Calculated properties

- intermetallic Ca$_{2}$Pt$_{2}$Sn(11-3) (C2/c): r2SCAN+rVV10 vacuum work function 3.54 eV
- B2 RhZr: r²SCAN crystallographic density D$_{x}$ 9.13 g/cc, energy relative to competing phases 77 meV per atom, atomisation energy per atom 6.36 eV atom⁻¹, total density of states (TDOS) at E$_{F}$ 0.93 per eV per atom
- Ta63WN64 (Fmmm): r²SCAN formation enthalpy -0.97 eV atom⁻¹
- La3IrCl3 (I4132): r2SCAN+rVV10 compression modulus 31 GPa
- barium calcium uranium oxide Ba$_{2}$CaUO$_{6}$ (P2$_{1}$/c): r²SCAN calculated minimum vertical gap between the valence and conduction bands 2.46 eV
- intermetallic Fe$_{3}$Sn$_{4}$(100) (C2/m): RPBE vacuum work function 3.87 eV
- yttrium silver gallium oxide YAg$_{8}$Ga$_{7}$O$_{16}$ (P1): r2SCANh magnetization M 0.00 Bohr magnetons per atom
- La2NiP (P21/m): r²SCAN magnetization M 0.00 Bohr magnetons per atom
- HfMoSb4 (Cm): r2SCAN+rVV10 magnetization M 0.00 Bohr magnetons per atom
- Ho$_{4}$O$_{4}$S$_{3}$(100) (Amm2): band alignment in G0W0 (on r2SCAN's bands) (remark: a learned potential puts a cut that couldn't be used 0.09 J/m² lower; 4f levels left out) G0W0 ionization potential 6.24 eV, electron affinity from one-shot GW 2.60 eV, energy barrier for hole injection from silicon at the most stable face in one-shot GW 0.30 eV, G₀W₀ limiting barrier height for carriers from silicon 0.30 eV, G0W0 electron injection barrier from Si at the most stable facet 2.01 eV
- AlCuSTe (Cc): HSE06 average volume per atom 22.8 A^3/atom
- FeO$_{4}$V-II, Va$_{O}$ (q = 0) defect: r²SCAN total magnetic moment difference (cell with one vacancy minus perfect cell) 0.89 μ_B